cobalt–indium neutral-atom pair in isolation, spin treatment: unrestricted, state: lowest found; scalar-relativistic r2SCAN; expectation value of S² (2.2 Å apart) 2.11
Ru(0001) with adsorbed CH3CH(CH3)OH; rev-vdW-DF2 (remark: this method missed its lab check); adsorption energy (negative if bound) -0.91 eV; formation energy (against CH4(g), H2O(g) and H2(g)) 1.22 eV
diamond cubic Si (space group Fd-3m), C on Si's site next to a vacancy of Si, charge +1, spin 1/2, about C3v symmetry, nucleus: Si with 3 Si at 2.34 to 2.37 Å, 4.34 Å from the atom with the most spin, mean of 3 alike; PBEsol on HSE06 geometries (remark: sensitive to the k-mesh; rough, as it's sensitive to the k-mesh; the isotropic part lacks core polarization); isotropic ²⁹Si hyperfine coupling a -6.11 MHz; axial ²⁹Si hyperfine coupling b (A∥ = a + 2b) -1.58 MHz
gas-phase EI fragmentation SOCl2 + e⁻ → [SOCl]⁺ + Cl + 2e⁻; CCSD(T)//ωB97X-D3(BJ) (remark: not checked against measurements); thermochemical threshold energy at 0 K 11.59 eV
magnesium and zirconium co-doped GaN, hexagonal BN-like polymorph with planarity enforced, 12.5% and 12.5% of cation sites respectively, zero pressure, one Ga36Mg6Zr6N48 SQS; HSE06 on r2SCAN+rVV10 geometries (remark: not checked against measurements); energy relative to the wurtzite phase 277.5 meV per formula unit
SiF4 adsorbed on chlorinated rutile TiO2(110) with 2.6 terminal and 2.6 bridging Cl per nm², coverage 0.87 per nm², reacted: split into SiF3 (on O) and F (on Ti), 1 Si-F bond opened; ωB97M-V//r2SCAN+rVV10 (remark: not checked against measurements; depends on the slab's thickness; other products may be lower); reactive adsorption energy from the gas (negative if exothermic) -0.82 eV
bare RuAl(110), surface Al atom (bonded to 6 Ru and 2 Al, and to O of the adsorbate; 0.1 Å above the adsorbate-free surface's top heavy atom) beside intact adsorbed Ti(OMe)4, coverage 1.00 per nm²; r2SCAN ΔSCF on r2SCAN+rVV10 geometries (remark: its lab check passed, but had no case like this; its calibration, in a metal, may not carry over); core-level Al 2p3/2 binding energy (from the Fermi level, calibrated to one measured line) 72.25 eV
HfSiO4 (space group I41/amd), point defect N_O, charge +3, spin 1, about C1 symmetry, nucleus: O with 1 Si at 1.63 Å and 2 Hf at 2.14 to 2.26 Å, 2.5 Å from the atom with the most spin; r2SCAN on HSE06 geometries (remark: this charge is never the stable one; a lower, rearranged state exists); quadrupole coupling eQVzz/h of ¹⁷O -2.46 MHz; net spin on the atom (in its Voronoi cell) 0.060 electrons
clean TiN(100), reaction [C2H5S]* + MoO2Cl2 → Cl* + [C2H5S]MoO2Cl at a full inhibitor layer of ethanethiol (bound by EtSH → C2H5S* + ½ H2; 5.0 per nm²), slab cell with a surface area of 1.78 nm²; r2SCAN+rVV10 (remark: not checked against measurements; other bonds change too); reaction energy (from the separated reactants to the separated products) 0.03 eV
amorphous In-Ga-Zn-O (In:Ga:Zn = 1:4:1), In atom (with a share of the trapped electrons; neighbours O at 2.09, 2.25, 2.34 and 2.45 Å; nearest metal Ga at 2.61 Å; 1.09 Å from the defect) at an O vacancy (charge 0; the missing O was bonded to 1 In and 2 Ga; nearest metals In at 1.1 Å, Ga at 1.5 Å, Ga at 3.2 Å, Ga at 3.3 Å and Ga at 3.4 Å); r2SCAN meta-GGA (remark: not checked against measurements; a learned potential made the glass; includes a lasting rearrangement of the glass; with the core hole its sign may differ); initial-state In 1s binding-energy shift (relative to its element's mean in the defect-free film) 0.50 eV; initial-state In 1s binding-energy shift (relative to the same atom without the defect) 0.30 eV
boron–chromium neutral-atom pair in isolation, lowest-lying state found, central collision (b = 0), energy in the centre-of-mass frame; scalar-relativistic Hartree-Fock (remark: not checked against measurements); distance of closest approach (at 3 eV) 1.534 Å; distance of closest approach (at 10 eV) 1.196 Å; distance of closest approach (at 30 eV) 0.928 Å; distance of closest approach (at 100 eV) 0.695 Å; distance of closest approach (at 300 eV) 0.500 Å; distance of closest approach (at 1000 eV) 0.3107 Å
electron-impact dissociative attachment of SiF2ClI gas forming SiF2I and Cl⁻; CCSD(T)//ωB97X-D3(BJ) (remark: not checked against measurements); thermochemical threshold energy at 0 K 1.26 eV